Simulation summary

Formula, Case, Method, Remark, Result
Al vacancy near the SiO2/polar-Al0.25Ga0.75N interfaces, "3.9 Å deep in Al0.25Ga0.75N from interface 2, the N-polar (000-1) face of Al0.25Ga0.75N in contact with SiO2, 4-fold N coordinated", HSE, one site in one model; a metastable level; a broken-symmetry spin state; this method missed its lab check, vertical charge transition level above the Al0.25Ga0.75N VBM (charge +1 → 0) 1.24 eV; E_relax after vertical transition (+1 → 0) 0.48 eV; vertical charge transition level above the Al0.25Ga0.75N VBM (charge 0 → +1) 0.11 eV; E_relax after vertical transition (0 → +1) 0.64 eV; mass-weighted displacement ΔQ between charge states +1 and 0 1.7 amu^½ Å
an N vacancy near the interface of Si3N4 on the polar faces of Al0.25Ga0.75N, "5.5 Å into the amorphous Si3N4 from interface 1, the metal face, (0001), of Al0.25Ga0.75N against Si3N4, at a site bonded to 3 Si", HSE, one site in one model; a metastable level; the defect moves or rebonds away from this site; this method missed its lab check; includes rebonding, vertical charge transition level above the Al0.25Ga0.75N VBM (charge 0 → -1) 3.11 eV; E_relax after vertical transition (0 → -1) 1.21 eV; vertical charge transition level above the Al0.25Ga0.75N VBM (charge -1 → 0) 0.68 eV; E_relax after vertical transition (-1 → 0) 1.22 eV; mass-weighted displacement ΔQ between charge states 0 and -1 4.9 amu^½ Å